Calculated properties

We ran G0W0 from r2SCAN on La10MgTi7O30 [P3] and found that its complexity factor of the electrons by G0W0 is 0.9, its assured complexity factor of the electrons by G0W0 is 0.9 and its assured density-of-states mass of the electrons by G0W0 is 3.16 mₑ. We ran r2SCAN+rVV10 on the (3 1 -1) surface of YNb2O6 [C2/m] and found that its work function is 3.5 eV. When Cu2CoSiO5 [C2/m] is calculated with r2SCAN+U, the shear modulus is 44 GPa and the Young's modulus is 118 GPa. We ran r2SCAN, for the best-conducting or the mean polarisation on Pd2In3 [P-3m1] (remark: above a zero of ε1 at 1.37 eV that is too damped to count) and found that its energy of the lowest plasmon for the best-conducting or the mean polarisation is 12.06 eV. We ran HSE06+D3 on Dy2GeI2 [R-3m] and found that its density is 7.08 g/cm³ and its energy above competing phases is -40 meV/atom. When Ca3ZnS4 [P-43m] is calculated with r2SCAN, the calculated band gap is 2.9 eV. When Sc3Ga5O12 [Ia-3d] is calculated with HSE06, on the structure from r2SCANh, of the electrons alone, at long wavelengths, the refractive index in HSE06 is 1.973 and the birefringence in HSE06 is 0.000. We ran r2SCAN on YMoN2 [P-1] (temperature: 300, grain: 20) and found that its lattice thermal conductivity along c at 300 K by the Boltzmann equation in r2SCAN is 15.22 W/(m K).